Computed values

ordered Ga0.2Al0.8Sb (space group Imm2), neutral aluminum vacancy (V_Al)
functional: DFT (r2SCAN)
net magnetic moment of the vacancy supercell relative to the pristine supercell: 0.00 Bohr magnetons

Ag3RbSb2 (space group C2/m)
functional: DFT (r2SCAN)
calculated VBM–CBM gap: 0.0 eV

(010) TbGeBi surface (space group Cmcm)
functional: r²SCAN+rVV10
surface energy: 0.6 J m-2

GeSbTe3 (space group R-3), anion: Te
functional: r²SCAN+rVV10
hydrolysis reaction energy ΔE for H2Te generation: 0.69 eV per H₂O

Al7Au4Y3 (space group Immm)
functional: DFT (r2SCAN)
shear modulus G: 53 GPa
elastic modulus: 136 GPa

ordered Ba0.25Sr0.75Ag (space group Pm), neutral strontium vacancy (V_Sr), Sr-rich
functional: DFT (r2SCAN)
formation energy: 1.8 eV

Y2La2O (space group P4/mmm)
functional: r²SCAN+rVV10
calculated density: 5.91 g/cc
signed distance to the hull of all other phases (positive above): 49 meV/atom
cohesive energy (E_coh): 5.26 eV per atom
N(EF): 0.72 per eV per atom

IrBiBa2O6 (space group R-3)
functional: DFT (r2SCAN)
elongation of the equilibrium morphology: 1.04
Wulff shape flatness: 1
fraction of the Wulff shape covered by the predominant {hkl} family: 65 %
mean surface energy of the equilibrium morphology: 0.60 J m-2
energy of formation of a 5 nm nanocrystal: -1.827 eV per atom
equilibrium crystal shape (ECS) sphericity Ψ: 0.89

YCu16In7Al8Se16S16 (space group P1)
functional: r²SCANh
cell volume per atom: 21 A^3/atom

PtHgCs2Br6 (space group I4/mmm)
functional: r²SCAN+rVV10
cell volume per atom: 34 A^3/atom

TiSc2O5 (space group Cmc21)
functional: r²SCAN (on a learned potential's structures, which DFT didn't relax again where its forces were small, with any size correction from that potential's own relaxations)
diffusion barrier of interstitial hydrogen along the most favourable path: 0.379 eV

ZnNiSc4 (space group F-43m)
functional: DFT (r2SCAN)
cell volume per atom: 20 A^3/atom

Ta36Al12BC11 (space group P2/m), no spin
functional: DFT (r2SCAN)
cell volume per atom: 15 A^3/atom

Ba3P2Se4O4 (space group P-1)
functional: DFT (r2SCAN)
calculated density: 4.72 g/cc
signed distance to the hull of all other phases (positive above): -1 meV/atom
cohesive energy (E_coh): 4.87 eV per atom

CaLuF5 (space group C2/c)
functional: DFT (r2SCAN)
calculated density: 4.33 g/cc
signed distance to the hull of all other phases (positive above): 117 meV/atom
cohesive energy (E_coh): 5.73 eV per atom

orthorhombic ZnGeN2 (space group Pna21)
functional: hybrid DFT (HSE06)
calculated minimum vertical gap between the valence and conduction bands: 3.28 eV
calculated band gap in the presence of spin-orbit coupling: 3.28 eV
calculated density: 6.06 g/cc
signed distance to the hull of all other phases (positive above): -201 meV/atom
experiment: band gap 3.4 eV (direct), band gap 3.3 eV (orthorhombic)